Computed values

Hf6CoBi2 (P-62m) / PBEsol + spin-orbit coupling / dimensionless electron–phonon coupling (EPC) strength λ: 0.46 / partial λ of the lowest three phonon branches relative to λ_tot: 38 % / SC transition temperature (Tc): 0.47 K / anisotropic Tc: 0.50 K / McMillan Tc: 0.55 K / Tc^AD: 0.56 K
hafnium copper phosphide (HfCu2P2) (P-3m1) / PBEsol + spin-orbit coupling / dimensionless electron–phonon coupling (EPC) strength λ: 0.14 / partial λ of the lowest three phonon branches relative to λ_tot: 22 % / SC transition temperature (Tc): 0.00 K / anisotropic Tc: 0.00 K / phonon-enhanced Sommerfeld coefficient: 1.6 mJ/(K² mol of formula units) / N_↑(EF) + N_↓(EF): 0.12 per eV per atom
Nb4Mo3Ru (Pmmm) / DFT-r2SCAN / dimensionless electron–phonon coupling (EPC) strength λ: 0.30 / partial λ of the lowest three phonon branches relative to λ_tot: 15 % / SC transition temperature (Tc): 0.00 K / anisotropic Tc: 0.00 K / phonon-enhanced Sommerfeld coefficient: 13 mJ/(K² mol of formula units) / N_↑(EF) + N_↓(EF): 0.52 per eV per atom
intermetallic TaW3 (P4/mmm) / PBEsol + spin-orbit coupling / dimensionless electron–phonon coupling (EPC) strength λ: 0.18 / partial λ of the lowest three phonon branches relative to λ_tot: 27 % / SC transition temperature (Tc): 0.00 K / anisotropic Tc: 0.00 K / phonon-enhanced Sommerfeld coefficient: 4.3 mJ/(K² mol of formula units) / N_↑(EF) + N_↓(EF): 0.39 per eV per atom
Ti3Se (Cmcm) / DFT-r2SCAN / dimensionless electron–phonon coupling (EPC) strength λ: 0.46 / partial λ of the lowest three phonon branches relative to λ_tot: 26 % / SC transition temperature (Tc): 0.94 K / anisotropic Tc: 1.1 K / McMillan Tc: 1.1 K / Tc^AD: 1.1 K
EuCuSb (P63/mmc) / DFT-PBEsol / electron-phonon mass enhancement parameter λ of minority-spin carriers: 0.016 / transport EPC parameter in the minority spin channel: 0.016
intermetallic ScPdPt2 (P4/mmm) / DFT-r2SCAN / dimensionless electron–phonon coupling (EPC) strength λ: 0.31 / partial λ of the lowest three phonon branches relative to λ_tot: 44 % / SC transition temperature (Tc): 0.00 K / anisotropic Tc: 0.00 K / phonon-enhanced Sommerfeld coefficient: 9.4 mJ/(K² mol of formula units) / N_↑(EF) + N_↓(EF): 0.76 per eV per atom
SrNiGe3 (I4mm) / DFT-r2SCAN / dimensionless electron–phonon coupling (EPC) strength λ: 0.42 / partial λ of the lowest three phonon branches relative to λ_tot: 25 % / SC transition temperature (Tc): 0.40 K / anisotropic Tc: 0.45 K / McMillan Tc: 0.45 K / Tc^AD: 0.46 K
intermetallic HfZrAl4 (F-43m) / DFT-r2SCAN / dimensionless electron–phonon coupling (EPC) strength λ: 0.07 / partial λ of the lowest three phonon branches relative to λ_tot: 26 % / SC transition temperature (Tc): 0.00 K / anisotropic Tc: 0.00 K / phonon-enhanced Sommerfeld coefficient: 2.5 mJ/(K² mol of formula units) / N_↑(EF) + N_↓(EF): 0.17 per eV per atom
magnesium copper silicide (Mg6Cu16Si7) (Fm-3m) / DFT-r2SCAN / dimensionless electron–phonon coupling (EPC) strength λ: 0.22 / partial λ of the lowest three phonon branches relative to λ_tot: 7 % / SC transition temperature (Tc): 0.00 K / anisotropic Tc: 0.00 K / phonon-enhanced Sommerfeld coefficient: 15 mJ/(K² mol of formula units) / N_↑(EF) + N_↓(EF): 0.18 per eV per atom
intermetallic Sc4RuPd3 (P4/mmm) / DFT-r2SCAN / dimensionless electron–phonon coupling (EPC) strength λ: 0.22 / partial λ of the lowest three phonon branches relative to λ_tot: 34 % / SC transition temperature (Tc): 0.00 K / anisotropic Tc: 0.00 K / phonon-enhanced Sommerfeld coefficient: 10 mJ/(K² mol of formula units) / N_↑(EF) + N_↓(EF): 0.45 per eV per atom
intermetallic BaCu2Ga (R-3m) / DFT-r2SCAN / dimensionless electron–phonon coupling (EPC) strength λ: 0.53 / partial λ of the lowest three phonon branches relative to λ_tot: 68 % / SC transition temperature (Tc): 0.87 K / anisotropic Tc: 0.98 K / McMillan Tc: 0.98 K / Tc^AD: 1.0 K